DFT results

rev-vdW-DF2//r²SCAN+rVV10 predicts that the etch step (*O)3Si(OH) + H2O(g) + NH3(g) → (*O)2Si(OH)2 + *OH + NH3(g) (H2O breaking the Si-O back bond, with NH3 as the proton's relay) on amorphous SiO2 slab terminated with OH at an areal density of 4.1 nm⁻² (reaction site: Si, initial bonds to O: 1.59, 1.62, 1.64 and 1.65 Å, bond broken: 1.62 Å, cell area: 1.45 nm²) (remark: r2SCAN+rVV10 missed its lab check on barriers; a better way to the gas may need less; one patch of a glass that a learned potential made; one site of one small amorphous model; the saddle covers only part of the step; the surface is metastable, as it has a lower form) has a maximum energy increase from any state to any later state along the reaction path, counting desorption of 1.75 eV. r²SCAN+rVV10 gives the etch step *TiF + *F → TiF2(g) (the Ti is an adatom, and takes F from the terrace) on (0001) surface of titanium carrying 0.8 F per nm² on the terrace (A = 1.19 nm² per surface cell) (remark: not checked against measurements; a higher saddle may lie on the way; r2SCAN+rVV10's magnetism here may be an artefact; the open-shell product is less sure) a highest overall barrier between any state and a later state, with the desorption step counted of 4.27 eV.